| Compound | Symmetry | System | Functional | Result |
|---|---|---|---|---|
| Hf2MoPtSi2 | Pmc21 | Ga substituting for Si (site 1 of 2), 1 in 8 | GGA-PBEsol | density of states within about 0.4 eV of the Fermi energy 0.649 states/eV per atom |
| TiWCo8Al2 | P3m1 | - | r²SCAN | density of states within about 0.4 eV of the Fermi energy 0.957 states/eV per atom; DOS spin polarization near E_F -37.68 %; max. atomic spin moment m_s 1.810 Bohr magnetons |
| Sc6AgTe2 | #189 | - | LDA | density of states within about 0.4 eV of the Fermi energy 1.163 states/eV per atom |
| L12 MnPt3 | Pm-3m | Sn substituting for Pt, 1 in 24 | HSE | density of states within about 0.4 eV of the Fermi energy 0.450 states/eV per atom; DOS spin polarization near E_F 5.29 %; total magnetization of the cell 39.6 Bohr magnetons; max. atomic spin moment m_s 4.367 Bohr magnetons |
| Zr2NiSi3 | #69 | neutral vacancy on the Si sublattice (V_Si) (site 2 of 2), 24-atom cell | HSE | density of states within about 0.4 eV of the Fermi energy 0.352 states/eV per atom |
| SrZn11 | #141 | Zn-site Au (Au_Zn) (site 1 of 3), 1 in 22 | r2SCAN+SOC | density of states within about 0.4 eV of the Fermi energy 0.196 states/eV per atom |
| WMoIr3Co3 | P-6m2 | - | BEEF-vdW | density of states within about 0.4 eV of the Fermi energy 0.767 states/eV per atom; DOS spin polarization near E_F 0.38 %; max. atomic spin moment m_s 0.832 Bohr magnetons |
| La2Zn3Al6 | #157 | La-site Zr (Zr_La), 1 in 6 | HSE | density of states within about 0.4 eV of the Fermi energy 0.217 states/eV per atom |